Calculations on CHF2 adsorbed on Rh(100) with r2SCAN+rVV10//rev-vdW-DF2 (remark: the same calculation in rev-vdW-DF2 missed its lab check) yield a reaction energy to form it from the gases HF, CH$_4$ and H$_2$ of 1.65 eV.